We ran DFT (LDA) on rutile TiO2 with 2 La for Ti and 1 O vacancy in 8 formula units (lowest arrangement found, (110) film clamped to the lattice of SnO2, space group P1, the ideal rutile cell's axes a ≤ b) (remark: the same calculation in r2SCAN+rVV10 missed its lab check; the rutile cell is probably only metastable; the rutile cell is partly reconstructed; functionals disagree on how polar it is; for one orientation of the dopants; the film keeps a shear from its dopants' order; r2SCAN+rVV10 missed a lab check of how strain shifts anatase's soft mode; undoped rutile TiO2 comes out much too soft) and found that its soft-mode share of the ionic permittivity along b is 0.09.